DFT results

When a (110) slab of PdPt3Hf2 [No. 99] (9.7 Å film) is calculated with HSE12s (remark: doubtful: it includes the strain energy of another functional's geometry), the surface energy is 1.5 J/m².